DFT results

compound; symmetry; method; result
In2MoO6; #136; r2SCAN; average electron effective mass 0.72 mₑ
Y2Pd3AgGa4; #115; r2SCAN; "Pd–Ga nearest-neighbor distance 2.44 Å; Ag–Ga nearest-neighbor distance 2.56 Å; Y–Pd nearest-neighbor distance 3.15 Å"
LaH2At; #59; HSE06; computed band-gap energy 2.8 eV
CeMg2Ag4; I4/mmm; r2SCAN; worst-axis ρ_0λ 15.0 ×10⁻¹⁶ Ω m²
Rb3B6O10Cl; #160; HSE06; computed band-gap energy 6.9 eV
K4V(CN)6; P21/c; r2SCAN; atomic volume 19 A^3/atom
C13H4BF10NO2S; #2; r2SCAN+rVV10; "Bader volume averaged over C sites 8.8 Å3; Bader volume averaged over H sites 5.1 Å3; Bader volume averaged over B sites 2.5 Å3; Bader volume averaged over O sites 18.6 Å3; Bader volume averaged over N sites 15.2 Å3; Bader volume averaged over S sites 5.6 Å3"
Rh2Se; Cmcm; r2SCAN+rVV10; "ε_2 at 3 eV excluding the intraband (Drude) term 16; ε_2 at 5 eV excluding the intraband (Drude) term 4.1"
Pd2TiSb; #123; r2SCAN; "Pd 4d partial density of states at the Fermi level per eV per Pd atom 0.23; Ti 3d partial density of states at the Fermi level per eV per Ti atom 1.16; Sb 5s partial density of states at the Fermi level per eV per Sb atom 0.003; Sb 5p partial density of states at the Fermi level per eV per Sb atom 0.12"
CsFeCr2O8; #12; r2SCAN+U; "m*_DOS (electrons) 5.1 mₑ; effective density of states in the conduction band at 300 K 2.9e+20 cm⁻³; energy separation to the next conduction band of the same spin 0.12 eV; hole effective mass m_h* 3.8 mₑ; hole DOS mass m_dh 4.6 mₑ; valence band effective density of states N_v at 300 K 2.5e+20 cm⁻³"
Ac4Ir2S; #166; r2SCAN+rVV10; "mean Bader charge on actinium atoms 1.42 e; mean Bader charge on iridium atoms -2.10 e; mean Bader charge on sulfur atoms -1.47 e"
La2Fe2Ge2N; C2/m; r2SCAN; "magnitude of C_Q(N) 0.406 MHz; position of the highest-frequency peak in the nitrogen NQR spectrum 0.332 MHz"
HfMnC; P-62m; r2SCAN; "shear modulus μ 179 GPa; E 440 GPa; Poisson ratio 0.23; ρ_calc 12.2 g/cm^3; bulk modulus B 271 GPa; universal anisotropy index (5G_V/G_R + K_V/K_R − 6) 0.07"
BiVO3F; P21/c; r2SCAN+U shifted to the HSE06 gap; "photon energy hν at the 1 per micron onset of direct absorption 3.47 eV; computed optical absorption onset relative to E_g 0.10 eV; photon energy hν at the 10 per micron onset of direct absorption 5.08 eV; α_direct at λ = 589 nm 0.00 per μm; limiting efficiency of a 0.5-micrometre-thick solar cell based on the direct absorption spectrum 1.4 %"
Sr3CaMg2; P4/mmm; r2SCAN; "CIELAB lightness 76; CIE 1976 a* coordinate 4; colour coordinate b* -6; chroma C* 7"
Ba6AgIn5; #65; r2SCAN; "Ba 5p orbital occupancy per atom 6.0; band center ε_5p − E_F of occupied Ba states -14.11 eV; Ag 4d orbital occupancy per atom 9.9; band center ε_4d − E_F of occupied Ag states -4.61 eV; In 5s orbital occupancy per atom 1.7; band center ε_5s − E_F of occupied In states -5.01 eV"
YMgCo; #63; r2SCAN; "Bader volume averaged over Y sites 17.8 Å3; Bader volume averaged over Mg sites 23.3 Å3; Bader volume averaged over Co sites 24.8 Å3"
AgBiP2O7; #14; HSE06; computed band-gap energy 4.8 eV
Ca2ScIrO6; #12; r2SCAN; "abs(m_spin) on Ir (SOC) 0.73 μB; abs(m_spin) on O (SOC) 0.11 μB; total m_s (with SOC) 1.75 μB per formula unit"
Au3ZrTe4; #215; r2SCAN+rVV10; "Au 5d partial density of states at the Fermi level per eV per Au atom 0.27; Zr 4d partial density of states at the Fermi level per eV per Zr atom 0.62; Te 5s partial density of states at the Fermi level per eV per Te atom 0.005; Te 5p partial density of states at the Fermi level per eV per Te atom 0.57"
ZrSn2; #180; r2SCAN; computed band-gap energy 0.0 eV
Zn2Ga2Sn; #139; r2SCAN; "shortest Ga–Ga bond length 2.50 Å; Zn–Ga nearest-neighbor distance 2.60 Å; Ga–Sn nearest-neighbor distance 3.13 Å"
Sr2CaPd8Pt; #166; r2SCAN; "magnitude of C_Q(Ca) 2.97 MHz; position of the highest-frequency peak in the calcium NQR spectrum 0.635 MHz"
CoTaS4; #31; r2SCAN; r2SCAN gap without SOC 0.21 eV
MnNpCl5; #15; r2SCAN+U+rVV10; atomic volume 31 A^3/atom
Ba3SrPt8; #160; r2SCAN; "real permittivity ε′ at 633 nm 2.8; ε″(633 nm) 30"
K2SiO2(NH2)2; #14; r2SCAN; splitting of the top two valence bands 0.00 eV
SrLaCuSbO6; #7; r2SCAN; average electron effective mass 9.10 mₑ
NaTl2CeI6; #146; r2SCAN+U shifted to the HSE06 gap; "photon energy hν at the 1 per micron onset of direct absorption 4.34 eV; computed optical absorption onset relative to E_g 0.46 eV; photon energy hν at the 10 per micron onset of direct absorption 5.57 eV; α_direct at λ = 589 nm 0.00 per μm; limiting efficiency of a 0.5-micrometre-thick solar cell based on the direct absorption spectrum 0.0 %"
TaMn4Al; #216; r2SCAN; "unscreened Drude plasma energy 2.61 eV; lowest plasmon energy ħω_pl 19.68 eV; −ε_1/ε_2 at 633 nm 0.10; solar absorptance at zero transmittance 38 %; light transmittance τ_v of a 10 nm layer 16 %; average interband contribution to Im(ε) in the 800–2500 nm range 50"
V6InAl; #200; r2SCAN; "shear modulus μ 51.9 GPa; E 136 GPa; Poisson ratio 0.31; ρ_calc 6.15 g/cm^3; bulk modulus B 117 GPa; universal anisotropy index (5G_V/G_R + K_V/K_R − 6) 0.02"
Sr2CaPbS4; #10; r2SCAN+rVV10 shifted to the HSE06 gap; "refractive index n (λ → ∞) 2.36; clamped-ion dielectric permittivity ε(∞) 5.57; real part of the complex refractive index at 589 nm 2.49; Δn(λ → ∞) 0.025; birefringence at 589 nm 0.031; Abbe number 14"